| Crystal | System | Functional | Distance between the W-W neighbours that the load stretches most (at the highest stress) [Å] | Radius of the largest void, to the nearest nucleus (at the highest stress) [Å] | Largest lateral slip between neighbouring atoms (at the highest stress) [Å] |
|---|---|---|---|---|---|
| interstitial B at the Σ9 (114)[1-10] symmetric tilt grain boundary in bcc W | one B atom per 0.21 nm² of boundary, pulled along its normal at 0 K with the lateral lattice held, 34-site bicrystal 4.5 Å across at its narrowest with boundaries 13 Å apart, strain counted from the clean bicrystal's length | r²SCAN | 3.66 | 2.2 | 0.1 |